Computed values

| Crystal | System | Functional | Length of the new C-Zr bond in the product [Å] |
|---|---|---|---|
| β-ZrF4(-111) | ligand transfer F* + Zn(CH3)2 → CH3* + ZnF(CH3), which hands CH3 to a top Zr atom (originally bonded to 6 F), 1.80 nm² cell | r²SCAN+rVV10 | 2.18 |